We ran LDA on the (10-10) surface of HfCoGa (space group P-62m) (11.9 Å film) and found that its density of electronic states g(E) within roughly 0.2 eV on either side of the Fermi level is 0.725 states/eV per atom. We ran MACE-MPA-0 (machine-learned potential) on a neutral V_In center (site 1 of 2) in In2GaAlO6 (space group R3, rhombohedral) (40-atom supercell, referenced to the pure elements) and found that its E_f is 7.0 eV. We ran r2SCAN on HfTi4N5 (space group R-3m, rhombohedral) and found that its enthalpy of formation is -1.9 eV atom⁻¹. We ran PBEsol on the (110) surface of Sc3Ga2N5 (space group I4/mmm) (4.4 Å film) and found that its ionization energy is 3.9 eV. We ran PBEsol on P substituting for Te (next to 3 Cd and 1 Hg) in Cd3Hg2Se2Te3 (space group R3m) (16.7% P) and found that its calculated energy separation between the highest filled and lowest empty states is 0.000 eV. We ran PBE on Cu4OS (space group P-43m, cubic) and found that its volume is 17 Å^3/atom. When nickel aluminate (NiAl2O4) (space group Fd-3m, cubic) is calculated with r2SCAN, the maximum atom-resolved spin moment is 1.584 μB. When a neutral V_Ti center (site 3 of 3) in ZrTi3Si4 (space group Pm, monoclinic) (32-atom supercell, referenced to the pure elements) is calculated with PBE (remark: doubtful: it includes the strain energy of another functional's geometry), the E_f is 3.5 eV. When a sheet of SbGaSe2Te (space group Cm, monoclinic) (number of layers: 2) is calculated with PBE+D3(BJ) (remark: doubtful), the work function φ is 4.5 eV. When Cs2PbGeI6 (space group P4/m) is calculated with PBE, the volume is 47 Å^3/atom. When MnP-type nickel monosilicide(100) (space group Pnma, orthorhombic) (10.3 Å slab) is calculated with AM05 (remark: doubtful: it includes the strain energy of another functional's geometry), the surface energy σ is 2.5 J/m². When a neutral Te vacancy (site 4 of 5) in Sb4SeTe5 (space group P1) (30-atom cell) is calculated with PBE0, the calculated widest gap in the density of states around E_F is 0.953 eV and the calculated energy separation between the highest filled and lowest empty states is 0.953 eV. We ran PBEsol on AlBSbP (space group I212121) and found that its enthalpy of formation is 0.1 eV atom⁻¹. When Zr2N (space group P42/mnm, tetragonal) is calculated with r2SCAN, the density of electronic states g(E) within roughly 0.2 eV on either side of the Fermi level is 0.452 states/eV per atom. We ran PBE on a neutral O vacancy (site 4 of 6) in Hf2ZrMoO8 (space group Amm2) (24-atom cell) and found that its total magnetization of the cell is 6 μB and its maximum atom-resolved spin moment is 2.495 μB. We ran LDA on a neutral Cu vacancy in Ag2CuAl2 (space group Immm) (35-atom cell, from the pure elements) (remark: doubtful: it includes the strain energy of another functional's geometry) and found that its E_f is 0.6 eV.